DFT results

When a free-standing (101) slab of polar orthorhombic (Pca21) ZrO2 with 8 cation layers (polar axis c, with 3 × (O added as a peroxide) on each face per 37 Å² cell) is calculated with PBEsol on r2SCAN+rVV10 geometries (remark: not checked against measurements; includes the effect of the field from its faces' net charge; the bare film is only metastable), the energy change from the bare film (per O added as a peroxide, taking up O2, negative if favorable) is 0.125 eV.

We ran r2SCAN+rVV10 on a freestanding nanosheet of polar Pmn2_1-phase HfO2 with (011) faces and 5 cation layers (indexed on a 3.4 × 5.1 × 3.8 Å cell, with 2 × (O replaced by NH) on each face per 43 Å² cell) (remark: not checked against measurements; includes the effect of the field from its faces' net charge; it may have no barrier to the lower form; rough, as the bare film leaves this phase; only metastable) and found that its energy change from the bare film (per O replaced by NH, taking up NH3 and giving off H2O, negative if favorable) is 1.963 eV.

We ran r2SCAN+rVV10 on a t-Hf0.5Zr0.5O2 (100) slab in vacuum (P42/nmc, 8 cation layers) (indexed on a 3.6 × 3.6 × 5.2 Å cell, Hf and Zr in alternate planes, with 1 HCl taken up on each face per 37 Å² cell) (remark: not checked against measurements; the bare film is only metastable) and found that its energy change from the bare film (per HCl taken up, negative if favorable) is -2.792 eV.